CaPtBi$_{2}$ (P-6m2, hexagonal) by DFT (r2SCAN) (remark: doubtful: the cell and its end members may not have kept one structure) → energy of mixing from CaBi and PtBi in the P63/mmc structure 207.0 meV/atom